DFT results

1. amorphous InGaZnO4 of low density (5.24 g/cm³), Zn atom (neighbours O at 1.98, 2.04, 2.09 and 2.14 Å; nearest metal Zn at 2.90 Å; 1.67 Å from the defect) at an O vacancy (charge +2; the missing O was bonded to 2 Ga and 1 Zn; nearest metals Zn at 1.7 Å, Ga at 2.6 Å, Ga at 2.8 Å, Ga at 3.6 Å and Ga at 3.7 Å): r2SCAN ΔSCF (remark: not checked against measurements; a learned potential made the glass; includes a lasting rearrangement of the glass; without the cell's charged background, about 0.2 eV higher per unit of positive charge) Zn 2p core-level binding energy shift relative to the Zn average in the defect-free film 0.84 eV
2. In-Zn-O in the amorphous phase (In:Zn at. ratio 1:3), metal with a share of the trapped electrons at an O vacancy holding one H (charge -1; with two electrons trapped on metals): HSE06 ΔSCF on r2SCAN geometries (remark: not checked against measurements; a learned potential made the glass; without the cell's charged background, about 0.2 eV higher per unit of positive charge; most sites may ionize in a larger cell; some sites include a lasting rearrangement of the glass; most sites are probably less stable than at charge +1) average Zn 2p chemical shift for zinc bonded to 2 O (4 sites, relative to the mean zinc binding energy in the defect-free film) 0.30 eV, average Zn 2p chemical shift for zinc bonded to 3 O (6 sites, relative to the mean zinc binding energy in the defect-free film) -0.14 eV
3. wurtzite ZnO (P63mc), Na on Zn's site next to a vacancy of O, charge -1, atom: Zn with 3 O at 2.01 to 2.03 Å and 2 Zn at 2.72 to 2.73 Å, 1.7 Å from the defect: r2SCAN ΔSCF (remark: such values missed their lab check, which had only other elements) Zn 2p core-level shift relative to the perfect crystal -0.06 eV, initial-state component of the zinc 2p XPS chemical shift, referenced to the defect-free host 0.56 eV, final-state term of the Zn 2p CLS (referenced to the defect-free bulk) -0.62 eV
4. amorphous In-Ga-Zn oxide (In:Ga:Zn = 1:1:2), Zn atom (neighbours O at 1.92, 1.93 and 2.04 Å; H at 1.70 Å; nearest metal Zn at 2.94 Å; 1.7 Å from the defect) at an O vacancy holding two H (charge 0; as two H on metals; the missing O was bonded to 2 In and 2 Zn; nearest metals Zn at 2.1 Å, Zn at 2.2 Å, In at 2.2 Å, In at 2.5 Å and Zn at 3.5 Å): r2SCAN ΔSCF (remark: not checked against measurements; a learned potential made the glass) Zn 2p core-level binding energy shift relative to the Zn average in the defect-free film -0.15 eV